DFT results

Compound & Space group & System & Functional & Remark & Result \\
\hline
clean monoclinic HfO$_{2}$($\bar{1}$11) slab & - & surface O atom (bonded to 2 Hf, and to Si of the adsorbate; 0.1 Å above the adsorbate-free surface's top heavy atom) beside reacted SiI4 (split into I3Si (on Hf and O) and I (on Hf)), surface concentration Γ = 0.76 nm⁻² & r2SCAN on r2SCAN+rVV10 geometries & other products may be lower & Bader atomic charge q(O) in the electronic ground state -1.52 e; final-state Bader charge of O, including the core-hole charge -0.90 e \\
monoclinic Ga$_{2}$O$_{3}$ & - & H$_\text{i}$–Ca$_\text{Ga}$ complex, charge state 0, at the Ga site coordinated by 6 O at 1.94–2.07 Å & r²SCAN & - & atoms-in-molecules (AIM) charge of one oxygen atom 3.0 Å from the defect's center -1.32 e; O Bader charge (mean of 3 atoms, 3.1 Å from defect centre) -1.31 e; atoms-in-molecules (AIM) charge of one gallium atom 3.3 Å from the defect's center 1.90 e; atoms-in-molecules (AIM) charge of one oxygen atom 3.4 Å from the defect's center -1.31 e; atoms-in-molecules (AIM) charge of one oxygen atom 3.5 Å from the defect's center -1.30 e; atoms-in-molecules (AIM) charge of one gallium atom 3.6 Å from the defect's center 1.99 e \\
hafnon (HfSiO$_{4}$) & - & H$_\text{i}$–V$_\text{O}$ complex, charge state -3 & r²SCAN & - & net Bader charge of one oxygen atom located 2.6 Å from the center of the defect, for the higher-valued of 2 kinds of site there -1.42 e; atoms-in-molecules (AIM) charge of one oxygen atom 2.7 Å from the defect's center -1.49 e; O Bader charge (mean of 2 atoms, 2.9 Å from defect centre) -1.50 e; atoms-in-molecules (AIM) charge of one silicon atom 3.0 Å from the defect's center 3.18 e; atoms-in-molecules (AIM) charge of one oxygen atom 3.1 Å from the defect's center -1.43 e; O Bader charge (mean of 2 atoms, 3.3 Å from defect centre) -1.50 e \\
(001)-oriented monoclinic ZrO$_{2}$ after surface hydroxylation (7.5 × 10¹⁴ OH/cm² in bridging sites) & - & surface O atom (bonded to 2 Zr, and to Ta of the adsorbate; level with the adsorbate-free surface's top heavy atom; one of 2 alike) beside the adsorbed product of the step O-H* + Ta(NMe2)5 → O-Ta(NMe2)4* + HNMe2, surface concentration Γ = 0.93 nm⁻² & r2SCAN on r2SCAN+rVV10 geometries & the product may have lower forms & Bader atomic charge q(O) in the electronic ground state -1.27 e; final-state Bader charge of O, including the core-hole charge -0.80 e; spread of the O 1s initial-state shifts across like atoms (highest minus lowest) 0.23 eV \\
α-quartz SiO2(10-10) with 7.6 vicinal silanols per nm² & - & O atom (bonded to O and Si of the surface) of reacted atomic O (turned into HO2 (with OH from the slab, on Si)), coverage 0.76 per nm² & r2SCAN on r2SCAN+rVV10 geometries & other products may be lower & Bader atomic charge q(O) in the electronic ground state -0.82 e \\
bare Ru(0001) surface & - & O atom (bonded to C; one of 2 alike) of intact adsorbed dicobalt hexacarbonyl tert-butylacetylene, surface concentration Γ = 0.63 nm⁻² & r2SCAN on r2SCAN+rVV10 geometries & partly dissociated, with a bond stretched by over 18%; a charge-transfer final state, so the main line may lie higher & final-state Bader charge of O, including the core-hole charge -0.71 e; adsorbate's uptake of Bader electrons in response to core ionisation (overstates the charge transfer) 0.89 \\
β-Si$_{3}$N$_{4}$ (0001) surface without adsorbates & - & O atom (bonded to C, and to Si of the surface; O-C 1.33 Å, O-surface Si 1.71 Å; one of 2 alike) of intact adsorbed dicobalt hexacarbonyl tert-butylacetylene, surface concentration Γ = 0.67 nm⁻² & r2SCAN on r2SCAN+rVV10 geometries & the surface is metastable, as it has a lower form; partly dissociated, with a bond stretched by over 18%; at best metastable, as a reacted form is lower; a bond of the surface opens; less sure, as electrons probably drifted into a level that the hole pulls down & final-state Bader charge of O, including the core-hole charge -0.81 e; adsorbate's uptake of Bader electrons in response to core ionisation (overstates the charge transfer) 0.34 \\
amorphous Al$_{2}$O$_{3}$ with a surface OH density of 7.2 nm⁻² & - & surface O atom (bonded to 3 Al; accepting an H bond from O; 2.9 Å below the adsorbate-free surface's top heavy atom) beside the adsorbed product of the step O-H* + TiCl4 → O-TiCl3* + HCl, surface concentration Γ = 0.90 nm⁻² & r2SCAN on r2SCAN+rVV10 geometries & one small patch, and a learned potential made the glass; the surface is metastable, as it has a lower form; the product may have lower forms & Bader atomic charge q(O) in the electronic ground state -1.63 e; final-state Bader charge of O, including the core-hole charge -0.94 e \\
hafnium zirconium oxide HfZrO$_{4}$ & Pc & Ta$_\text{Hf}$–Sr$_\text{Hf}$ complex, polar o-phase, (001) planes stacked Hf/Zr/Hf/Zr, q = -1 & r²SCAN & - & atoms-in-molecules (AIM) charge of one oxygen atom 1.0 Å from the defect's center -1.22 e; atoms-in-molecules (AIM) charge of one oxygen atom 2.3 Å from the defect's center -1.30 e; O Bader charge (mean of 2 atoms, 2.5 Å from defect centre) -1.30 e; O Bader charge (mean of 2 atoms, 2.6 Å from defect centre) -1.33 e; O Bader charge (mean of 3 atoms, 3.2 Å from defect centre) -1.33 e; atoms-in-molecules (AIM) charge of one zirconium atom 3.3 Å from the defect's center 2.65 e \\
bare Pd(111) & - & O atom (in C5MoO5; bonded to C; O-C 1.14 Å) of reacted Mo(CO)6 (split into C5MoO5 (on Pd) and CO (on Pd)), coverage 0.95 per nm² & r2SCAN on r2SCAN+rVV10 geometries & other products may be lower; a charge-transfer final state, so the main line may lie higher & final-state Bader charge of O, including the core-hole charge -0.71 e; adsorbate's uptake of Bader electrons in response to core ionisation (overstates the charge transfer) 0.91 \\
cubic Y2O3 & Ia-3 & Ge on Y's site next to Zr on Y's site, charge -2, on the Y site with 6 O at 2.25 to 2.33 Å and the Y site with 6 O at 2.28 Å & r²SCAN & - & atoms-in-molecules (AIM) charge of one oxygen atom 1.5 Å from the defect's center -1.36 e; atoms-in-molecules (AIM) charge of one oxygen atom 1.9 Å from the defect's center -1.41 e; O Bader charge (mean of 3 atoms, 2.9 Å from defect centre) -1.44 e; Y Bader charge (mean of 2 atoms, 2.9 Å from defect centre) 2.21 e; atoms-in-molecules (AIM) charge of one yttrium atom 3.2 Å from the defect's center 2.15 e; atoms-in-molecules (AIM) charge of one oxygen atom 3.4 Å from the defect's center -1.44 e \\
(0001) face of wurtzite-structure ZnO after hydroxylation, carrying 5.6 OH bridges per nm² & - & O atom (bonded to C; 4.7 Å above the adsorbate-free surface's top heavy atom) of intact adsorbed Mo(CO)6, surface concentration Γ = 0.92 nm⁻² & r2SCAN on r2SCAN+rVV10 geometries & the slab has an unscreened polarization field; a bond of the surface opens & Bader atomic charge q(O) in the electronic ground state -1.16 e; final-state Bader charge of O, including the core-hole charge -0.70 e; adsorbate's uptake of Bader electrons in response to core ionisation (overstates the charge transfer) 0.17 \\